NaInS2 in R-3m
functional: r2SCAN+rVV10
B_0: 56 GPa

Sr2SiO4 in Imma
functional: r²SCAN
largest principal value of the r2SCAN BTE lattice thermal conductivity tensor at room temperature: 2.92 W/(m·K)

nickel orthosilicate spinel
functional: Boltzmann equation in the hybrid HSE06
remark: without scattering by spins
ratio of maximum to minimum directional lattice thermal conductivity at room temperature from the Boltzmann transport equation with HSE06: 1.00
HSE06-BTE phonon thermal conductivity at room temperature, minimised over all directions: 26.12 W/(m·K)
directionally averaged HSE06 κ_L at room temperature: 26.1 W/(m·K)

CuAsO4 in Cmcm, orthorhombic
functional: r²SCAN
B_0: 98 GPa

trinickel silicide (Ni3Si) in Pm-3n, cubic, (321)-oriented surface, NSP calculation
functional: r²SCAN
surface energy σ: 1.55 J/m2

Sc4CoAl in F-43m, cubic
functional: revTPSS
formation enthalpy: -0.31 eV per atom

Sr3(BO3)As in P63/mmc, hexagonal
functional: r²SCAN
calculated band gap: 2.48 eV

Fe3Ir8 in C2/m, monoclinic, (10-1)-oriented surface
functional: r²SCAN
surface energy σ: 2.75 J/m2

epsilon-nickel nitride
functional: r²SCAN
λ × mean-squared phonon energy: 345 meV²
α²F-weighted log-average phonon energy from r2SCAN, including any correction for SOC: 23.0 meV

Pb2Tm6MnS14 in P3, trigonal
functional: r²SCAN
formation enthalpy: -1.63 eV per atom

Pd8GaGe2 in Immm, orthorhombic
functional: r²SCAN
r2SCAN resistivity of a square wire of width 8 nm at room temperature, including any spin-orbit correction: 28.1 uOhm cm
τ_Drude (300 K, r2SCAN, SOC-corrected where applicable): 14.0 fs
r2SCAN Ziman electron-phonon resistivity at 77 K, SOC-corrected where applicable: 3.39 uOhm cm
ħω_p (r2SCAN, incl. any SOC correction): 4.60 eV
temperature coefficient of the phonon-limited resistivity at room temperature (r2SCAN, with any spin-orbit correction): 0.346 % per K
resistivity anisotropy ρ_max/ρ_min (r2SCAN, with any spin-orbit correction): 1.63

HgCdSeS in R3m, rhombohedral
functional: r²SCAN
magnetic moment: 0.00 Bohr magnetons per atom

La3PtSi2 in Pnma
functional: GGA-PBEsol
shear elastic modulus: 28 GPa
elastic modulus: 72 GPa

SrCu2O3 in Cmmm, orthorhombic, temperature: 300
functional: Boltzmann equation in the hybrid HSE06
mean frequency-normalised phonon linewidth at room temperature from HSE06 Boltzmann transport: 2.44 %
off-diagonal share of the lattice thermal conductivity at room temperature in an HSE06 BTE calculation: 4.42 %

cesium telluride (Cs2Te) in Pnma, orthorhombic
functional: perturbation theory (r2SCAN)
optical dielectric constant (AMSET input): 3.8

In5Bi2Te in Cm, monoclinic
functional: r2SCAN+rVV10
formation enthalpy: -0.08 eV per atom